Calculated properties

VSe2, Br substituting for Se in a sheet, 7.14% Br / PBEsol (remark: doubtful) / work function φ: 5.18 eV
TiWC2 (R-3m), (11-20) surface, 4.5 Å film / LDA / work function φ: 4.55 eV
ordered W0.5Mo0.5(010) (#65), 8.9 Å film / PBEsol / work function φ: 4.83 eV
hcp elemental lithium(0001) (#194), 12.7 Å film / PBE / work function φ: 3.35 eV; vs measured: Li (phase not stated): work function = 2.9 eV (relatively uncertain value, field emission)
HfTe3 (P21/m), sheet, 1 layer / PBE+D3(BJ) / work function φ: 4.64 eV
cobalt hafnium silicide (Co2HfSi2) (#139), (100) face, 7.4 Å film / PBEsol / work function φ: 4.66 eV
barium copper oxide (Ba2CuO3) (#71), (100) face, 7.6 Å film / PBEsol / work function φ: 1.93 eV
BeGePAs(11-20) (#160), 9.4 Å film / PBEsol / work function φ: 5.01 eV